fluorinated m-HfO2(-111) (18.3 F/nm²) with adsorbed SiH3 (molecular adsorbate, areal density 0.76 nm⁻²) was studied in r²SCAN+rVV10 (remark: the surface is metastable, as it has a lower form; a bond of the surface opens), where its minimum Si-F distance between adsorbate Si and surface F equals 1.67 Å and its largest Si-H bond length change upon adsorption equals -0.018 Å.